| crystal | space group | case | theory | remark | result |
|---|---|---|---|---|---|
| amorphous InGaZnO4 | - | Ga atom (bonded to 4 O; 2.25 Å from the defect) at an O vacancy (charge 0; the missing O was bonded to 1 In, 2 Ga and 1 Zn; nearest metals In at 1.6 Å, Zn at 2.0 Å, Ga at 2.3 Å, Ga at 2.5 Å and Ga at 2.8 Å) | HSE06 on r2SCAN geometries | such values missed their lab check; a learned potential made the glass | quadrupole coupling C_Q of ⁷¹Ga 40.3 MHz |
| SiO$_2$(101) (α-cristobalite, 4.9 single SiOH/nm²) | - | reaction O-H* + MoOCl4 → O-MoCl4(OH)*, at a gas pressure of 10 Pa, in a 1.63 nm² simulation cell | transition-state theory on optB88-vdW//r2SCAN+rVV10 | r2SCAN+rVV10 missed its lab check on sticking probabilities; a higher saddle may lie on the way; the product can fall back, so it assumes a further step that takes 1 s; with estimated vibrations | log10 of the net rate per site in s⁻¹, ignoring competing reactions (150 °C) -7.1; log10 of the net rate per site in s⁻¹, ignoring competing reactions (250 °C) -8.4; log10 of the net rate per site in s⁻¹, ignoring competing reactions (350 °C) -9.2; log10 of the net rate per site in s⁻¹, ignoring competing reactions (450 °C) -9.8 |
| a Si dangling bond (backed by three C) near the interface of Al2O3 on 4H-SiC(0001) | - | 0.8 Å into the 4H-SiC from interface 1, the Si face, (0001), of 4H-SiC against Al2O3, total charge 0, reaction: Si• + HF → Si-F + H | RPBE | one path at one site in one model; a route with other bond changes is lower; not checked against measurements | forward barrier 0.78 eV; reverse barrier 0.72 eV |
| amorphous Al$_2$O$_3$ film surface with an areal OH density of 7.2/nm² | - | MoCl5 adsorbed on a full inhibitor layer of bis(dimethylamino)dimethylsilane (bound by SiMe2(NMe2)2 + H* → SiC4H12N* + C2H7N; 1.8 per nm²), less one molecule per cell,, 1.11 nm² surface unit cell | HSE06-D3(BJ)//r2SCAN+rVV10 | not checked against measurements; one patch of a glass that a learned potential made; the slab has a lower form | molecular adsorption energy (negative if bound) -1.79 eV |
| a-In–Ga–Zn–O with cation ratio In:Ga:Zn = 4:2:3 | - | Zn atom (bonded to 4 O at 1.89 to 2.13 Å), pristine structure from quench run 3 | LAK on r2SCAN geometries | such values missed their lab check; a learned potential made the glass | quadrupole coupling C_Q of ⁶⁷Zn 32.2 MHz |
| Co | P63/mmc | randomly placed Si atoms on Co sites, 3.1 per 100 lattice sites, begun with parallel moments, atoms at rest, averaged over directions | PBEsol + Kubo-Greenwood | not checked against measurements; the extrapolation to zero broadening is over 20% unsure; functionals differ widely on it | residual resistivity of one spin channel alone (spin parallel to the starting moments) 15 μΩ cm; residual resistivity of one spin channel alone (spin antiparallel to the starting moments) 70 μΩ cm |
| gaseous Pt(MeCp)(CH3)3 | - | partial pressure 10 Pa in 100 Pa of N$_2$ | unimolecular rate theory on CCSD(T)//PBE0-D3(BJ) | the same calculation in ωB97M-V missed its lab check on main-group rates; faster routes may be missing | log10 of an upper bound on the total one-step unimolecular decomposition rate in s⁻¹ (100 °C) -12.7; log10 of an upper bound on the total one-step unimolecular decomposition rate in s⁻¹ (200 °C) -6.0; log10 of an upper bound on the total one-step unimolecular decomposition rate in s⁻¹ (300 °C) -1.7; log10 of an upper bound on the total one-step unimolecular decomposition rate in s⁻¹ (400 °C) 1.4; temperature at which an upper bound on the total one-step unimolecular decomposition rate reaches 0.01 s⁻¹ 290 °C |
| β-Ga$_2$O$_3$ | - | F interstitial defect (F$_{\mathrm{i}}$), dopant-favourable growth limit, μ_F − μ_F(elemental) = -2.69 eV | r2SCAN with HSE06 band edges | a lower state may be missing; the guest may have taken a host atom's site; an unsure finite-size correction; not checked against measurements | formation energy with Fermi level at valence band top (charge +3) 0.11 eV |
| ferromagnetic Ni(100) with one Ni atom at a depth of 1.7 Å replaced by Ru | - | - | RPBE on rescaled rev-vdW-DF2 geometries | the same calculation in rev-vdW-DF2 missed its lab check on pure metals | substitution energy (Ru taken from solid Ru, Ni returned to ferromagnetic solid Ni) 0.38 eV; segregation energy (from the like site 5.2 Å deep, negative if this site is favored) -0.06 eV |
| Al(N(CH$_3$)$_2$)F(ad) dissociation to Al(N(CH$_3$)$_2$)(ad) + F(ad) over RhAl(110) (Al/Rh termination) | - | - | rev-vdW-DF2 | this method missed its lab check | activation barrier from the adsorbed reactant 1.12 eV |
| VOBr$_3$ → VOBr$_2$ + Br (gas phase) | - | - | r2SCAN-D4//ωB97X-D3(BJ) | not checked against measurements | bond dissociation energy at 0 K 3.08 eV |
| Hf$_{0.5}$Zr$_{0.5}$O$_2$:Y (6.25 cat%) in the monoclinic P21/c phase with compensating V_O on 1.56% of sites | - | film constrained in plane to the (001) net of the polar phase, biaxially strained by 0%, own lowest-energy orientation, alloy modeled by one Hf$_{15}$Zr$_{15}$Y$_2$O$_{63}$ SQS | r2SCAN+rVV10 | not checked against measurements | shortest edge of the pseudocubic cell 5.055 Å; middle edge of the pseudocubic cell 5.262 Å; longest edge of the pseudocubic cell 5.295 Å |
| a-In–Ga–Zn–O with cation ratio In:Ga:Zn = 1:2:1 | - | In atom (bonded to 6 O; 3.34 Å from the defect) at interstitial H (charge -1; as H on metal; nearest metals Zn at 1.5 Å, Ga at 2.1 Å, In at 3.3 Å, Zn at 3.4 Å and Ga at 3.5 Å) | r2SCAN | not checked against measurements; a learned potential made the glass; usually not the lowest form at this charge; includes a lasting rearrangement of the glass; without the cell's charged background, about 0.2 eV higher per unit of positive charge; with the core hole its sign may differ | initial-state In 1s binding-energy shift (relative to its element's mean in the defect-free film) 0.03 eV; initial-state In 1s binding-energy shift (relative to the same atom without the defect) 0.11 eV |
| reaction of [MoOF$_3$(OH)(H$_2$O)] with HF in water to give [MoOF$_4$(H$_2$O)] and H$_2$O | - | - | ωB97M-V/SMD//B3LYP-D4 with 12 explicit outer waters | not checked against measurements, and ωB97M-V/SMD's mean absolute error on binding constants is 1.8 log units; a species often fell apart among outer waters | log10 of the equilibrium constant at 25 °C -3.4; standard Gibbs energy of reaction at 25 °C 19.5 kJ/mol |
| third intermediate in the aqueous cleavage of the Si-N bond of Si(NH2)3-N(SiH3)2 (a cluster model of silicon nitride) by water (helped by HF) | - | 3 further explicit waters, etchant at 1 mol/L, associative path; at this point: adduct | ωB97M-V/SMD//B3LYP-D4 | - | Si-N Wiberg bond order (bond to the leaving group) 0.65; intrinsic atomic orbital charge on the central Si 1.73 e; intrinsic atomic orbital charge on the leaving N -1.35 e; Si-O Wiberg bond order (new bond) 0.76 |
| an isolated pair of neutral Zn and Os atoms | - | lowest electronic state found, spin-unrestricted | scalar-relativistic r2SCAN | - | net number of unpaired spins (1.4 Å apart) 2; net number of unpaired spins (1.5 Å apart) 2; net number of unpaired spins (1.6 Å apart) 2; net number of unpaired spins (1.8 Å apart) 4; net number of unpaired spins (2 Å apart) 4; net number of unpaired spins (2.2 Å apart) 4 |